DFT results

| Compound | Symmetry | System | Theory | Remark | Result |
|---|---|---|---|---|---|
| ZrSbSe | Immm | - | DFT-LDA | - | DOS near E_F (about ±0.2 eV) 0.173 states/eV per atom |
| Hf3Te2 | I4/mmm | - | DFT-LDA | - | volume per atom 23 Å³/atom |
| VRhCo4 | F-43m | - | PBEsol+DMFT | - | largest persistent d-electron local moment in the paramagnet 0.666 μ_B; largest unscreened (instantaneous) d-shell local moment 2.002 μ_B; mass enhancement factor 1.922 |
| SrRhSi | P4/nmm | - | SevenNet-0 (machine-learned potential) | doubtful: it relaxed to a cell whose proportions differ from the given one's by over 8% | formation energy per atom -0.8 eV/atom |
| HgPb3S4 | P-43m | - | MS1 | - | volume per atom 33 Å³/atom |
| BaAg2Si2 | I4/mmm | - | HSE06 hybrid DFT | - | volume per atom 22 Å³/atom |
| Zr2PdIrCu2In2 | P-4m2 | - | MACE-MPA-0 (machine-learned potential) | - | volume per atom 17 Å³/atom |
| VTa2N3 | R32 | on the lattice of VW2N3 | DFT-LDA | - | DOS near E_F (about ±0.2 eV) 0.068 states/eV per atom |